Formula	Symmetry	Functional	Result
Ti6PdSe2	P-62m	r²SCAN	interband ε$_2$ at 3 eV 17; interband ε$_2$ at 5 eV 6.7
V$_4$Mn$_2$Ge$_3$C$_3$	C2/c, monoclinic	r²SCAN	E$_f$ -0.36 eV atom⁻¹